Simulation summary

At the harmonic transition-state theory on r2SCAN+rVV10//rev-vdW-DF2 level, the reaction Mo(NH3)Cp2* → Mo(NH3)(Cp)* + (Cp)* on Mo/N-terminated β-Mo2N(001) (remark: the same calculation in rev-vdW-DF2 missed its lab check on barriers; an adsorbate's ring lies on the surface, and has nearly left its metal; the barrier may be far too high, as the path may not begin at the reactant's lowest pose; no saddle was found on the path) shows a lg(k_fwd/s⁻¹) at 200 °C of 6.8, a lg(k_fwd/s⁻¹) at 300 °C of 8.2 and a lg(k_fwd/s⁻¹) at 400 °C of 9.2.
At the harmonic transition-state theory on rev-vdW-DF2 level, the reaction SiCH2CHCH2* → CH2CHCH2* + Si* on Co/Si-terminated CoSi2(110) (remark: this method missed its lab check on barriers) shows a lg(k_fwd/s⁻¹) at 200 °C of 3.6, a lg(k_fwd/s⁻¹) at 300 °C of 5.1, a lg(k_fwd/s⁻¹) at 400 °C of 6.3 and a log10 of the reverse reaction rate per site in s⁻¹ at unit coverages and 300 °C of 7.0.
According to harmonic transition-state theory on r2SCAN+rVV10//rev-vdW-DF2, the reaction Rh(acac)(cod)* → Rh(cyclo[CCH2CH2CHCHCH2CH2CH])(acac)* + H* on Rh(211) precovered with 7.9 O per nm² (1.78 nm² cell, acac: acetylacetonate, cod: 1,5-cyclooctadiene) (remark: the same calculation in rev-vdW-DF2 missed its lab check on clean surfaces' barriers; the surface itself rearranges; the slab's lower magnetic state isn't used; may be too fast, as any rise to the separated fragments isn't counted) has a lg(k_fwd/s⁻¹) at 200 °C of 3.8, a lg(k_fwd/s⁻¹) at 300 °C of 5.4 and a lg(k_fwd/s⁻¹) at 400 °C of 6.4.
At the harmonic transition-state theory on optB88-vdW//rev-vdW-DF2 level, the reaction Al(C2H5)2* + CuI* → Al(C2H5)2I* + Cu* on Al/Cu-terminated θ-CuAl2(101) (remark: the same calculation in rev-vdW-DF2 missed its lab check on barriers) shows a log10 of the forward reaction rate per site in s⁻¹ at unit coverages and 200 °C of 11.0, a log10 of the forward reaction rate per site in s⁻¹ at unit coverages and 300 °C of 11.1 and a log10 of the forward reaction rate per site in s⁻¹ at unit coverages and 400 °C of 11.2.
At the harmonic transition-state theory on RPBE//rev-vdW-DF2 level, the reaction Hf(cyclo[CCHCHCHCH])CpCl* → Hf(cyclo[CCHCHCHCH])(Cp)* + Cl* on Hf/N-terminated HfN(100) shows a lg(k_fwd/s⁻¹) at 200 °C of 3.1, a lg(k_fwd/s⁻¹) at 300 °C of 4.7, a lg(k_fwd/s⁻¹) at 400 °C of 5.8 and a log10 of the reverse reaction rate per site in s⁻¹ at unit coverages and 300 °C of 4.3.
According to harmonic transition-state theory on optB88-vdW//rev-vdW-DF2, the splitting of surface-bound Al(CH3CH(CH2)CH3)F into adsorbed Al(CH3CH(CH2)CH3) and one fluorine adatom on a Ni2Al3(10-11) slab terminated by aluminum (remark: the same calculation in rev-vdW-DF2 missed its lab check on barriers) has a lg(k_fwd/s⁻¹) at 200 °C of 10.0, a lg(k_fwd/s⁻¹) at 300 °C of 10.5, a lg(k_fwd/s⁻¹) at 400 °C of 10.9 and a log10 of the reverse reaction rate per site in s⁻¹ at unit coverages and 300 °C of 8.0.
At the harmonic transition-state theory on optB88-vdW//rev-vdW-DF2 level, HCOOH(a) → COOH(a) + H(a) on Ru(0001) precovered with 0.6 p-cymene/nm² (1.59 nm² cell, cymene: p-cymene) (remark: the same calculation in rev-vdW-DF2 missed its lab check on clean surfaces' barriers) shows a lg(k_fwd/s⁻¹) at 200 °C of 9.8, a lg(k_fwd/s⁻¹) at 300 °C of 10.3, a lg(k_fwd/s⁻¹) at 400 °C of 10.6 and a log10 of the reverse reaction rate per site in s⁻¹ at unit coverages and 300 °C of 3.1.
At the harmonic transition-state theory on rev-vdW-DF2 level, the reaction Ru(acac)3* → Ru(CH3C(O)CC(CH3)O)(acac)2* + H* on Al-terminated RuAl(100) precovered with 14.9 Al per nm² (1.61 nm² cell, acac: acetylacetonate) (remark: this method missed its lab check on clean surfaces' barriers; the barrier may be far too high, as the path may not begin at the reactant's lowest pose; the layer is metastable; the barrier may be too low, as DFT didn't follow the whole path; may be too fast, as any rise to the separated fragments isn't counted) shows a lg(k_fwd/s⁻¹) at 200 °C of -3.3, a lg(k_fwd/s⁻¹) at 300 °C of -0.3, a lg(k_fwd/s⁻¹) at 400 °C of 1.9 and a log10 γ at 300 °C, γ = reaction probability per gas-surface collision of 0.0.
At the harmonic transition-state theory on r2SCAN+rVV10//rev-vdW-DF2 level, the reaction Ta(NH2)Cp(CO)3* → TaCp(CO)3* + NH2* on N-terminated ε-TaN(10-11) (remark: the same calculation in rev-vdW-DF2 missed its lab check on barriers) shows a lg(k_fwd/s⁻¹) at 200 °C of 12.7, a lg(k_fwd/s⁻¹) at 300 °C of 12.7, a lg(k_fwd/s⁻¹) at 400 °C of 12.7 and a log10 of the reverse reaction rate per site in s⁻¹ at unit coverages and 300 °C of -4.4.
According to harmonic transition-state theory on rev-vdW-DF2, the surface reaction SiBrI2_ads → SiBrI_ads + I_ads on tetragonal MoSi2(110) terminated by both Mo and Si atoms (remark: this method missed its lab check on barriers; further bonds break past the saddle) has a lg(k_fwd/s⁻¹) at 200 °C of 11.2, a lg(k_fwd/s⁻¹) at 300 °C of 11.4, a lg(k_fwd/s⁻¹) at 400 °C of 11.5 and a log10 of the reverse reaction rate per site in s⁻¹ at unit coverages and 300 °C of 9.6.
According to harmonic transition-state theory on rev-vdW-DF2, the reaction (MeCp)* → cyclo[C(CH3)CHCCHCH]* + H* on Al-terminated D023-ZrAl3(110) (remark: this method missed its lab check on barriers) has a lg(k_fwd/s⁻¹) at 200 °C of 1.3, a lg(k_fwd/s⁻¹) at 300 °C of 3.3, a lg(k_fwd/s⁻¹) at 400 °C of 4.7 and a log10 of the reverse reaction rate per site in s⁻¹ at unit coverages and 300 °C of 4.9.
At the harmonic transition-state theory on optB88-vdW//rev-vdW-DF2 level, SiH3N(CH3)2(ads) → SiH2N(CH3)2(ads) + H(ads) on NiSi(010) (Ni/Si termination, b < a < c) (remark: the same calculation in rev-vdW-DF2 missed its lab check on barriers) shows a lg(k_fwd/s⁻¹) at 200 °C of 13.0, a lg(k_fwd/s⁻¹) at 300 °C of 13.0, a lg(k_fwd/s⁻¹) at 400 °C of 13.1, a log10 of the reverse reaction rate per site in s⁻¹ at unit coverages and 300 °C of 6.8 and a log10 γ at 300 °C, γ = reaction probability per gas-surface collision of 0.0.